gaseous B(AsH3), name: (arsine)boron
functional: ωB97M-V//ωB97X-D3(BJ)
B 2p component of the MO hosting the attached electron after dissociation of the anion: 98 %
root-mean-square (RMS) radius of the attached electron's orbital in the fragmented anion: 1.8 Å